Q: What does DFT-r2SCAN give for Sc4Ge2O in I4/mmm?
A: The average frequency weighted by the Sc partial VDOS is 193 cm⁻¹, the average frequency weighted by the Ge partial VDOS is 148 cm⁻¹ and the average frequency weighted by the O partial VDOS is 403 cm⁻¹.